DFT results

With DFT-PBE, we obtain for Li3Ni2SbO6 [C2/m, no. 12] a total magnetic moment per atom of 0.00 μB/atom.
With r2SCAN+U, we obtain for Cr3Ir4O14 [Pnnm, no. 58] a crystal density of 8.83 g cm⁻³, an energy relative to competing phases of 3 meV per atom and a D(E_F) of 0.29 per eV per atom.
With r2SCAN+rVV10, we obtain for CuSiB6 [C2/m, no. 12] a crystal density of 3.55 g cm⁻³, an energy relative to competing phases of 103 meV per atom and an energy of cohesion of 5.77 eV atom⁻¹.
With DFT (r2SCAN), we obtain for HfIrGe [P31m, no. 157] a formation energy from the elements of -0.89 eV atom⁻¹.
With DFT-PBE, we obtain for LiBaVO4 [P6_3, no. 173] a cell volume per atom of 15.8 Å³/atom.
With DFT (r2SCAN), we obtain for Sr2Ir2In [C2/c] a formation energy from the elements of -0.44 eV atom⁻¹.
Calculations on Ra2ZrO4 [I4/mmm, no. 139] with hybrid DFT (HSE06) yield a theoretical minimum direct band gap of 4.75 eV, a crystal density of 8.13 g cm⁻³ and an energy relative to competing phases of -14 meV per atom.
With r2SCAN+U fit to orders, Monte Carlo, we obtain for Ni3SbO6 [P1, no. 1] (transition: Néel) a Néel temperature from energy mapping of 146 K.
With r2SCAN+rVV10, we obtain for SrYbHf2O6 [R3, no. 146] a total magnetic moment per atom of 0.00 μB/atom.
With DFT (r2SCAN), we obtain for AcCuNb2O7 [I-4m2, no. 119] a formation energy from the elements of -2.79 eV atom⁻¹.
With r2SCAN+U, we obtain for BaNi(BO3)2 [R-3, no. 148] a crystal density of 4.51 g cm⁻³ and an energy relative to competing phases of 107 meV per atom.
With DFT (r2SCAN), we obtain for Rb2K4O3 [C2/m] a total magnetic moment per atom of 0.00 μB/atom.
With DFT (r2SCAN), we obtain for LiMnSb [F-43m, no. 216] a largest atom-resolved magnetic moment of 4.31 μ_B, a magnetisation μ_0M of 0.00 T and an energy of the lowest non-ferromagnetic order relative to the ferromagnetic state of -125 meV per magnetic atom.
Calculations on CuBS2 [P21/c] with DFT (r2SCAN) yield a cell volume per atom of 14.8 Å³/atom.
Calculations on KBa2Au2Bi [P-3m1, no. 164] with hybrid DFT (HSE06) yield a theoretical E_g of 0.00 eV.
Calculations on Li3Cr2O5 [C2/m, no. 12] with r2SCAN+U yield a formation energy from the elements of -2.30 eV atom⁻¹.
Calculations on MgAgGe [P4/nmm, no. 129] with DFT-PBE yield a K_0 of 64 GPa.
With DFT (r2SCAN), we obtain for W2Os4GaSb [P4/mmm] (along: 0 0 1) an ideal strength under tension parallel to c of 36.3 GPa and a critical strain at the ideal tensile strength of 40 %.
With r2SCAN+U, we obtain for RbCrCl3 [Cc, no. 9] a largest atom-resolved magnetic moment of 3.45 μ_B, a magnetisation μ_0M of 0.00 T and an energy of the lowest non-ferromagnetic order relative to the ferromagnetic state of -14 meV per magnetic atom.
Calculations on WReC [P6_3/mmc, no. 194] with DFT (r2SCAN) yield a rigidity modulus of 172 GPa and a tensile modulus of 446 GPa.
Calculations on CoMn(SeO3)2 [P2_1/c, no. 14] with r2SCAN+U yield a total magnetic moment per atom of 0.00 μB/atom.
Calculations on CrOsF8 [C2/m] with r2SCAN+U yield a cell volume per atom of 12.5 Å³/atom.
With hybrid DFT (HSE06), we obtain for NaTlMn2O8 [I-4] a theoretical E_g of 1.81 eV.
With r2SCAN+rVV10, we obtain for Ta3Mo2C2N3 [Amm2] a formation energy from the elements of -0.90 eV atom⁻¹.
With DFT (r2SCAN), we obtain for Sc2NiPtP2 [Pmn2_1, no. 31] a cell volume per atom of 14.8 Å³/atom.
With DFT (r2SCAN), we obtain for Sr3Os2Tc2O12 [Pm, no. 6] a total magnetic moment per atom of 0.00 μB/atom.
Calculations on LiB9 [P6_3/mmc, no. 194] with DFT-PBE yield a cell volume per atom of 7.5 Å³/atom.
With r2SCAN+rVV10, we obtain for SbCl3 [Pnma] a total magnetic moment per atom of 0.00 μB/atom.
With r2SCAN+rVV10, we obtain for RbMgPdF5 [Imma, no. 74] a cell volume per atom of 14.8 Å³/atom.
With r2SCAN+rVV10, we obtain for Na4O(OH)2 [C2/m, no. 12] a cell volume per atom of 12.9 Å³/atom.
With DFT-PBE, we obtain for Rh3Ga [I4/mmm, no. 139] a cell volume per atom of 14.1 Å³/atom.
Calculations on LuYO3 [R-3] with DFT-PBE yield a cell volume per atom of 14.3 Å³/atom.